DFT results

HfO2 [Pca21], N on O's site next to N on O's site, charge +4, at a 4-fold site of O, C1 symmetry, local vibrational mode: the only one, mainly a stretch of N-N | r2SCAN (remark: its lab check passed, but had no case like this) | change in harmonic vibrational wavenumber upon ¹⁵N labeling of both ¹⁴N atoms in the defect -74.1 cm^-1
fluorinated bixbyite Y2O3(111), with 3.1 bridging F per nm², surface Y atom (bonded to 5 O, and to O of the adsorbate; 1.4 Å below the adsorbate-free surface's top heavy atom; one of 3 alike) beside reacted HCOOH (split into CHO2 (on Y) and H (on O)), coverage 0.52 per nm² | HSE06 ΔSCF on r2SCAN+rVV10 geometries (remark: its lab check passed, but had no case like this; other products may be lower; less sure for a transition metal in a compound) | Y 3d5/2 binding energy shift relative to the substrate peak 0.61 eV
(111) face of silicon whose topmost atoms each carry a single chlorine atom, surface Si atom (bonded to 3 Si, and to C of the adsorbate; 2.0 Å below the adsorbate-free surface's top heavy atom) beside reacted CF2 (turned into CClF2 (with Cl from the slab, on Si)), at a coverage of 0.87/nm² | r2SCAN on r2SCAN+rVV10 geometries (remark: other products may be lower) | ground-state QTAIM charge of Si 0.57 e | Bader charge of Si with the core hole (hole charge included) -0.77 e
Au adatom on Ag(100) | PBEsol (remark: the same calculation in r2SCAN+rVV10 missed its lab check on barriers) | Ed (hopping, easiest direction) 0.680 eV | surface exchange barrier 0.642 eV
gas-phase ligand exchange Ta((CH3)3CN)(N(CH3)2)3 + AlH3 → TaH((CH3)3CN)(N(CH3)2)2 + AlH2(N(CH3)2) | ωB97M-V//ωB97X-D3(BJ) (remark: not checked against measurements) | free enthalpy of reaction ΔrG at 400 °C and 1 bar -37.8 kJ mol⁻¹
free-standing Hf0.5Zr0.5O2 slab (parent phase: monoclinic P21/c, orientation: (001), cation layers: 6), Hf/Zr alternating planes, 2×1 cell, bare surfaces, 2 Lu_Hf and 1 V_O per 53 Å² cell, dopants in the subsurface cation layer of the face whose vacuum level was lower before doping | LDA on r2SCAN+rVV10 geometries (remark: not checked against measurements) | solution energy of Lu taking up bixbyite Lu2O3 and giving off monoclinic HfO2 0.394 eV per Lu | vacuum-level step of the doped film minus that of the undoped film (each as the originally higher-level face minus the other) -0.57 eV
elementary step MoOBr* + * → MoO* + Br* on Mo5Si3(110) with Si termination | RPBE//rev-vdW-DF2 (remark: this method puts whole depositions too far uphill) | ΔEr (each adsorbed species calculated separately) -0.16 eV
tetragonal BaTiO3(001) thin film (space group P4mm) with aluminum (001) top and bottom electrodes shorted together, 16 cation planes thick, ending in TiO2 below and BaO above, fcc Al strained to fit the film, started as one domain, polarized toward the top interface, polarity named as it started, at the interface that the polarization points away from | r2SCAN+rVV10 (remark: not checked against measurements; the film split into two opposed domains, so its polarization and field are only means; an electrode reconstructed) | distance along the interface normal from the film's last cations to the 1st electrode layer 2.11 Å | buckling of the first electrode layer 0.00 Å | Q_Bader/A of the electrode's nearer half 6.26 e/nm² | average Bader charge of the film's outermost O atoms -1.47 e | furthest extent of the film's oxygen beyond its last cation layer towards the electrode 0.23 Å
reactant complex (RC) of the gas-phase abstraction reaction Zr(N(CH3)2)4 + CH3 → Zr(CH3NCH2)(N(CH3)2)3 + CH4, total electron spin 1/2 | PBE0-D3(BJ)//ωB97X-D3(BJ) (remark: not checked against measurements) | ΔH_298 with respect to the isolated reactants -9.3 kJ mol⁻¹
Ir at the coincidence interface of Cu(111) with bcc Ta(110), one solute atom per 0.78 nm², matched at 14:10 surface cells, rotated by 10.2°, Ta strained by 3.1% and -2.7% | r2SCAN (remark: this method missed its lab check; an idealized interface, with no sites tried inside the Ta; the conductor would break within itself first) | Rice-Wang change in work of separation per solute atom, solute on the Cu fracture surface (negative if embrittling) 1.33 eV | Δ(2γ_int), solute on the Cu fracture surface 0.27 J/m^2
(0001) face of beta-Si3N4 carrying 6.0 NH2 sites and 6.0 NH sites per nm², band of the antisymmetric N-H stretch of weakly hydrogen-bonded NH2 bonded to Hf and Si (the lower in wavenumber of 2 such; one mode per cell) at the reacting site before the step N-HfCl(NH2)2* + NH3 → N-Hf(NH2)3* + HCl (earlier: HfCl4 binds at N-H and loses Cl as HCl, then NH3 replaces the grafted group's Cl with NH2, releasing HCl (twice)), A_cell = 1.5 nm² | rev-vdW-DF2 (remark: such values missed their lab check in r2SCAN+rVV10) | harmonic frequency 3411 cm^-1
Ni [Fm-3m], freestanding [100]-oriented nanowire, 0.73 nm in diameter,, 14 atoms per unit cell, T = 300 K, transport along the wire axis | r2SCAN on rescaled PBEsol geometries (remark: not checked against measurements; a lower magnetic state may have been missed) | ballistic conductance 6.66 G₀ | area-normalized ballistic conductance 1.22 ×10¹⁵ S/m² | ballistic conductance per unit area normalised by its bulk value 0.724 | σ/σ_bulk in the constant relaxation time approximation with τ = τ_bulk 0.760 | relative contribution of the majority spin channel to the total ballistic conductance 44 %